crystal	symmetry	functional	result
LiGaH4	Cmcm	r²SCAN	density 1.99 g/cm³; energy above competing phases 15 meV/atom; cohesive energy 2.44 eV/atom
CsRuO3	P-6m2	r²SCAN	density 5.20 g/cm³; energy above competing phases 4 meV/atom; cohesive energy 4.50 eV/atom
Nb2CCl2	P-3m1	r2SCAN+rVV10	density 5.24 g/cm³; energy above competing phases -20 meV/atom; cohesive energy 6.03 eV/atom; states at Fermi level 0.31 per eV per atom
RbAgMnF7	P-31c	r2SCAN+U	density 4.57 g/cm³; energy above competing phases 68 meV/atom